| Compound | System | Theory | Remark | Result |
|---|---|---|---|---|
| clean C54-TiSi₂(001) | surface Ti atom (bonded to 8 Si, and to Cl of the adsorbate; 0.1 Å above the adsorbate-free surface's top heavy atom) beside intact adsorbed AlMe2Cl, surface coverage 0.64 nm⁻² | r²SCAN on r²SCAN+rVV10 geometries | the thin slab distorts; the surface is metastable, as it has a lower form; at best metastable, as a reacted form is lower | ground-state Bader charge of Ti 1.32 e; Bader atomic charge q(Ti) in the core-hole final state, hole charge counted 0.92 e |
| TiN(001)/m-HfO₂(010)/TiN(001) (+3.7 O/nm²) | Ti atom (bonded to 5 N at 2.00 to 2.19 Å and 1 F at 2.21 Å; bonded to the added F; in the electrode's outer plane) at F on O's site (2.0 Å into the monoclinic HfO2(010) from the electrode's outer plane) in a stack | r²SCAN | one small model of the interface | ground-state Bader charge of Ti 1.93 e |
| bare TiN(100) | surface Ti atom (bonded to 5 N, and to Cl of the adsorbate; 0.1 Å below the adsorbate-free surface's top heavy atom) beside intact adsorbed AlMe2Cl, coverage 0.86 per nm² | r²SCAN on r²SCAN+rVV10 geometries | - | ground-state Bader charge of Ti 1.83 e; Bader atomic charge q(Ti) in the core-hole final state, hole charge counted 1.45 e |
| TiO₂(001) (anatase, hydroxylated, terminal OH at 4.7 nm⁻²) | surface Ti atom (bonded to 5 O; 1.7 Å below the surface's top heavy atom; one of 9 alike) | r²SCAN on r²SCAN+rVV10 geometries | the real surface's full reconstruction is left out | ground-state Bader charge of Ti 2.28 e; Bader atomic charge q(Ti) in the core-hole final state, hole charge counted 2.09 e; highest minus lowest initial-state Ti 2p3/2 core-level shift (CLS) among like atoms 0.45 eV |